Calculated properties

[LDA] (110)-oriented VIrAl2 surface in Fm-3m, no. 225, film thickness 4.3 Å: magnetization M = 0.00 μB/atom
[PBEsol+D3(BJ)] CsSrBiBr6 in P312, no. 149, neutral bismuth on the bromine site (Bi(Br)), 27-site supercell: total magnetic moment per cell = 1.999 μ_B, maximum local spin moment = 0.809 μ_B
[r2SCAN] (10-10)-oriented LaPdSn surface in P-62m, no. 189, film thickness 13.1 Å: electronic density of states near the Fermi level (within about 0.2 eV) = 0.491 states/eV per atom
[PBEsol+DMFT] Mg2ZrFeRh4 in P4/mmm, no. 123, substitutional cadmium impurity at the magnesium site (Cd(Mg)) (site 2 of 2), site fraction 1/8: largest lasting magnetic moment of any d shell in the paramagnetic regime = 2.978 μ_B, largest instantaneous d-shell magnetic moment = 3.100 μ_B
[PBEsol] IrCu3 in P4/nmm, (100) surface, 8.0 Å film: work function = 4.79 eV
[vdW-DF3-opt1] Au5Ag4Zn in P4/mmm, no. 123: electronic density of states near the Fermi level (within about 0.2 eV) = 0.255 states/eV per atom
[LDA] PuRh3 in Pm-3m, Ni substituting for Rh, 1 in 24: electronic density of states near the Fermi level (within about 0.4 eV) = 2.146 states/eV per atom, spin polarization near E_F = 64.60 %, total magnetic moment per cell = 24.84 μ_B, maximum local spin moment = 3.775 μ_B
[r2SCAN] YScCSe in R3m: formation energy from the elements = -1.36 eV/atom
[r2SCAN+D4] (010)-oriented Ca2Cu2Ga surface in C2/c, no. 15, film thickness 11.1 Å: electronic density of states near the Fermi level (within about 0.2 eV) = 0.585 states/eV per atom
[HSE06] (100)-oriented In2Ga2AlSb5 surface in I-4m2, no. 119, film thickness 8.9 Å: specific surface energy = 0.48 J/m²
[PBEsol+SOC] delafossite AgAlO2 in R-3m, no. 166, substitutional cobalt impurity at the silver site (Co(Ag)), site fraction 1/7: total magnetic moment per cell = 1.995 μ_B, maximum local spin moment = 1.945 μ_B, largest single-atom μ_orb (magnitude) = 0.036 μ_B
[optB88-vdW] Mo5Ge3 in C2/c, no. 15: electronic density of states near the Fermi level (within about 0.4 eV) = 0.692 states/eV per atom
[r2SCAN+D3(BJ)] (100)-oriented Ba5O4 surface in I4/m, no. 87, film thickness 8.7 Å: computed electronic band gap = 0.00 eV
[PET-OMat-S (machine-learned potential)] MoCuAl2 in P4/mmm: C44 = 101.7 GPa, VRH Poisson's ratio = 0.281
[r2SCAN] Ti2VSn, (110) thin film, ~12 Å thick, indexed on the ordered crystal's axes, outermost Sn replaced by Si (remark: doubtful: the cells may be in different spin or electronic states, so their differences needn't come from the stated change): electronic density of states near the Fermi level (within about 0.2 eV) = 0.633 states/eV per atom
[PBEsol] ZrV2B2 in I4/mmm, no. 139: bulk modulus B = 223 GPa
[HSE06] post-perovskite MgSiO3, substitutional palladium impurity at the magnesium site (Pd(Mg)), site fraction 1/12: computed widest band gap in the vicinity of the Fermi level = 3.174 eV, computed highest occupied to lowest unoccupied eigenvalue gap = 3.174 eV, total magnetic moment per cell = 2 μ_B, maximum local spin moment = 1.335 μ_B; vs lab value: undoped MgSiO3 (enstatite, Pbca): band gap 8.8 eV (300 K, normal-incidence specular reflectance)
[BEEF-vdW] (10-10)-oriented Hf3Rh2PdAl3 surface in P-62m, no. 189, film thickness 12.3 Å (remark: doubtful: it includes the strain energy of another functional's geometry): specific surface energy = 2.15 J/m²
[PBEsol] SrCaMgAsSb in Cmc21, (100) surface, 9.0 Å film: ionization potential (IP) = 3.72 eV
[PET-OMat-S (machine-learned potential)] Sr3MgCu3 in P2_1/m, no. 11, neutral vacancy on the strontium sublattice (V(Sr)) (6-fold site), 28-atom supercell, referenced to the pure elements: ΔE_f = 1.64 eV
[PBEsol] (100)-oriented Li2AgAsS4 surface in I-42m, no. 121, film thickness 11.1 Å: specific surface energy = 0.49 J/m²
[r2SCAN+SOC] ZrTiSe4 in P2/m, Bi substituting for Se (next to 2 Ti and 1 Zr), 1 in 16: electronic density of states near the Fermi level (within about 0.4 eV) = 0.338 states/eV per atom
[r2SCAN+rVV10] (10-10)-oriented hexagonal CoS surface, film thickness 11.4 Å: specific surface energy = 0.97 J/m²
[r2SCAN] MnPd6In in P4/mmm, Tl substituting for In, 1 in 4: substitution energy E_sub = 1.03 eV